DFT results

C12H8O4S4 (space group C222_1, no. 20), -2.4% (001) biaxial strain by r²SCAN+D3(BJ) → calculated band gap 1.57 eV